Crystal & Symmetry & Theory & Calculated largest energy gap near the Fermi level [eV] & Calculated HOMO-LUMO energy gap ΔEHL [eV] \\
\hline
monoclinic Al8P3As2Sb3 & Cm, monoclinic & TM & 0.533 & 0.533 \\